Calculated properties

H4PbNCl3 (space group R3), at 4 GPa | MS0 | volume 17.4 Å³/atom
CaAl3Au4 (space group P4/mmm) | DFT-r2SCAN | density of states within about 0.2 eV of the Fermi level 0.312 states/eV per atom
LaP$_2$Y (space group P4/mmm) | DFT (LDA) | volume 23.9 Å³/atom
InN$_2$Sc (space group R3m) | DFT-PBEsol | elastic constant C13 90.63 GPa | elastic constant C33 228.3 GPa | elastic constant C44 35.02 GPa | Poisson's ratio (Hill average) 0.354 | longitudinal speed of sound in a polycrystal 6.202 km/s | transverse speed of sound in a polycrystal 2.946 km/s
TaSn (space group P213) | DFT (LDA) | density of states within about 0.2 eV of the Fermi level 0.368 states/eV per atom
C$_3$N$_2$Nb$_6$ (space group C2/m) | vdW-DF2 | formation energy -0.74 eV/atom
TaRuIrRh (space group Pmmm) | DFT-PBEsol | formation energy -0.52 eV/atom
Pb3Si5 (space group Cm) | DFT (LDA) | bulk modulus 63 GPa
GePdSiZr (space group Pmn2$_1$), using the ZrNiGeSi cell parameters | r2SCAN+SOC | density of states within about 0.2 eV of the Fermi level 0.242 states/eV per atom
Pb$_2$SeTe (space group P4/nmm), +2.4% (001) biaxial strain, out-of-plane dimension fixed | r2SCAN+rVV10 | mean in-plane stress, positive in tension 2.825 GPa
In$_3$V$_4$ (space group P6/mmm) | DFT-r2SCAN (remark: not the ground state; doubtful) | bulk modulus 119 GPa
beta-AlCo, applied [001]–[110] shear of +1.5% | DFT-r2SCAN | mean distance to the nearest neighbour 2.428 Å | shortest distance from Al to its first shell of neighbours 2.428 Å | longest distance from Al to its first shell of neighbours 2.462 Å